Calculated properties

Crystal	Space group	Functional	Remark	Formation energy [eV per atom]
Cd2 Hg1 S4 Zn1	P3m1	r2SCAN+D3(BJ)	doubtful: it includes the strain energy of another functional's geometry	-0.69
Hf2NbCN	R3m	DFT-PBEsol	-	-1.09
Au3 B1 Ca1	P4mm	hybrid DFT (HSE06)	-	-0.28
Au1 Pd2 Sn1	Fm-3m	AM05	doubtful: it includes the strain energy of another functional's geometry	-0.41
Co2AgAl	P3m1	SevenNet-l3i5 (machine-learned potential)	-	0.05
La1 Sb1 Se1 Y1	P2/m	AM05	doubtful: it includes the strain energy of another functional's geometry	-1.51
Sr2CN2F2	P-3m1	revTPSS	-	-2.18
Br3 In1 Sn1	C2/m	hybrid DFT (HSE06)	-	-0.81
Pb5 S5 Sn1 Te1	P3m1	vdW-DF-cx	doubtful: it includes the strain energy of another functional's geometry	-0.52
Au1 Hf1 In1 Nb3	P1	DFT (r2SCAN)	-	-0.16
Hf1 Rh2 Sc1	Fm-3m	MS2	-	-0.92
Mo1 Si4 V1	C2/m	r2SCAN+D3(BJ)-ATM	-	-0.47
WC-type zirconium monosulfide	-	TM	-	-1.82
F6 Pb1 Pt1	R-3	PET-MAD-S 1.6 (machine-learned potential)	-	-1.98
Al2Se2Te	I41md	DFT (LDA)	doubtful: it includes the strain energy of another functional's geometry	-0.68
SnPbZn2SeTe3	Pm	DFT (r2SCAN)	-	-0.44
Ni6HfAl	P-6m2	hybrid DFT (HSE06)	-	-0.38
Cu3 In2	P-3m1	hybrid DFT (HSE06)	doubtful: it includes the strain energy of another functional's geometry	-0.03
Al2 N1 P1	P3m1	GAM	-	0.01
Li3H2F	P-3m1	RPA@r2SCAN	-	-1.36
Y2TiAl9	P-3m1	PET-OMAD-S (machine-learned potential)	-	-0.40
S2 Se4 Ti1 Zr2	C2/m	rVV10	-	-1.35
Ga1 N2 Nb4 Si1	P-6m2	PET-OMat-S (machine-learned potential)	-	-0.69
C3 Ge1 Si1	Cm	rev-vdW-DF2	-	0.78